First-principles data

With r²SCAN on HSE06 geometries, we obtain for O on C's site next to a vacancy of Si in 3C-SiC in F-43m (3C polytype, charge 0, spin 1, about C3v symmetry, nucleus: Si with 4 C at 1.83 to 1.91 Å, 1.83 Å from the atom with the most spin, mean of 3 alike) (remark: the isotropic part lacks core polarization) an isotropic ²⁹Si hyperfine coupling a of 12.5 MHz and an axial ²⁹Si hyperfine coupling b (A∥ = a + 2b) of 0.10 MHz.
With r²SCAN on HSE06 geometries, we obtain for the (S<sub>Si</sub> + B<sub>Si</sub>) complex in c-silicon (charge 0, spin 1/2, about C3v symmetry, nucleus: Si with 1 B at 2.02 Å and 3 Si at 2.36 to 2.38 Å, 2.02 Å from the atom with the most spin, mean of 3 alike) (remark: probably depends on the cell's size; the isotropic part lacks core polarization) an isotropic ²⁹Si hyperfine coupling a of 17.0 MHz and an axial ²⁹Si hyperfine coupling b (A∥ = a + 2b) of 0.37 MHz.